r2SCAN gives Pd substituting for Al in RuAl2 [I4/mmm] (25% Pd) a calculated gap between filled and empty levels of 0.000 eV.